First-principles data

(101)-oriented alpha-cristobalite SiO2 with 4.9 Q3 Si-OH surface sites per nm², band of the O-H stretch of hydrogen-bonded OH bonded to Si (the lower in wavenumber of 2 such; 2 modes per cell) at the reacting site after the step Ge-O-H* + HfCl4 → Ge-O-HfCl3* + HCl (earlier: GeCl4 binds at O-H and loses Cl as HCl, then H2O replaces the grafted group's Cl with OH, releasing HCl (three times)), computational cell 1.6 nm² in area by DFT (PBEsol) (remark: such values missed their lab check in r2SCAN+rVV10; the product may have lower forms) → harmonic wavenumber (intensity-weighted mean) 3220 cm-1
H-terminated Si(100)-(2×1) (one H per dimer atom), band of the C-C stretch of CH bonded to two C (mixed with the Si-C stretch of C bonded to two C and Si; bend of CH bonded to two C; the 4th highest in wavenumber of 4 such; one mode per cell) at the reacting site after the step Si-H* + SiPh(OMe)3 → Si-SiPh(OMe)2* + MeOH, computational cell 1.2 nm² in area by r2SCAN+rVV10 (remark: the product may have lower forms) → harmonic wavenumber 1136 cm-1
Ru(0001) with no preadsorbed species, band of the rock of CH3 bonded to C (4 modes per cell) at the reacting site after the step ZnEt* → Zn* + Et* (earlier: ZnEt2 dissociates at its bond to Et), computational cell 1.0 nm² in area by DFT (PBEsol) (remark: such values missed their lab check in r2SCAN+rVV10; the product may have lower forms) → harmonic wavenumber (intensity-weighted mean) 969 cm-1
β-Si3N4(10-10) with NH2 and NH coverages of 4.5 and 4.5 nm⁻², band of the wag of NH2 bonded to Si (the higher in wavenumber of 2 such; one mode per cell) at the reacting site after the step N-H* + HfCl4 → N-HfCl3* + HCl, computational cell 1.3 nm² in area by rev-vdW-DF2 (remark: such values missed their lab check in r2SCAN+rVV10; the product may have lower forms) → harmonic wavenumber 755 cm-1